## RuCo2Ni in Cm, +0.75% shear strain between [100] and [010]
rSCAN results
magnetic moment: 1.24 μB/atom

## Ta3Nb2CrC6 in P3m1
SCAN+rVV10 results
magnetic moment: 0.19 μB/atom

## cubic Ba₂UNiO₆ in Fm3̄m
DFT-LDA results
magnetic moment: 0.20 μB/atom

## orthorhombic Sc₂MnCuGe₄ in Amm2
DFT-LDA results
magnetic moment: 0.10 μB/atom

## cubic TaCo₂ in Fd3̄m, using the PuCo₂ cell parameters
PBEsol+SOC results
magnetic moment: 0.29 μB/atom

## VPd6In in P4/mmm, at 5 GPa
DFT (PBEsol) results
magnetic moment: 0.01 μB/atom

## cubic Mn₂RuSn in F4̄3m, ↑↓↑↓ spin order
WC results
magnetic moment: 0.00 μB/atom

## monoclinic C₁₆H₂₄Br₄CuN₂ in C2
N12 results
magnetic moment: 0.02 μB/atom

## tetragonal Mn₃FeAl₄ in P4/mmm, uniaxial [001] strain of -4.5%
PBEsol+SOC results
magnetic moment: 0.77 μB/atom

## tetragonal UPd₂Si₂ in I4/mmm
DFT-LDA results
magnetic moment: 0.00 μB/atom

## Ti2Cr2CN3 in Cmm2, +1% uniaxial strain along [001]
DFT (PBEsol) results
magnetic moment: 0.00 μB/atom

## rhombohedral YCuF₆ in R3̄
LDA+U results
magnetic moment: 0.25 μB/atom

## orthorhombic NaFeF₃ (sodium iron trifluoride) in Cmcm, uniaxial [010] strain of -1%
DFT-LDA results
magnetic moment: 0.80 μB/atom

## rhombohedral Sc₂TiInO₆ in R3, at 6 GPa
DFT (PBEsol) results
magnetic moment: 0.10 μB/atom

## rhombohedral Hf₃Co₄Al in R3̄m
HSE06 hybrid DFT results
magnetic moment: 0.40 μB/atom

## rhombohedral RbPrS₂ in R3̄m, (0001) biaxial strain, ε = -0.75%
PBEsol+U+SOC results
magnetic moment: 0.48 μB/atom

## tetragonal Ca₂CrO₄ in I4/mmm, ↑↓↑↓ spin stacking of (110) planes
DFT (PBEsol) results
magnetic moment: 0.00 μB/atom

## In2RuAlO6 in R-3, on the lattice of Bi2RuAlO6
r2SCAN meta-GGA results
magnetic moment: 0.10 μB/atom

## monoclinic Sr₂Fe₂BiAsN in Cm
r2SCAN meta-GGA results
magnetic moment: 0.01 μB/atom

## tetragonal HfMn₂Ni₉ in I4/mmm, 56% unlike-species pairs, I4/mmm ordering
r2SCAN+rVV10 results
magnetic moment: 0.94 μB/atom

## tetragonal La₂Rh₄FeBi₃ in P4̄m2
AM05 results
remark: not the ground state
magnetic moment: 0.30 μB/atom

## trigonal Fe₆O in P3̄1m
vdW-DF-cx results
magnetic moment: 2.17 μB/atom

## IrCo3Ni in Imm2
HLE17 results
magnetic moment: 0.00 μB/atom

## rhombohedral BFO in R3c, applied [0001]–[112̄0] shear of +5.4%
PBEsol+U results
magnetic moment: 0.00 μB/atom
measured: BiFeO3 (perovskite): saturation moment per atom 0.01 μB (in a saturating field, 5 K, weak ferromagnetism of canted antiferromagnet, epitaxial film, SQUID magnetometry)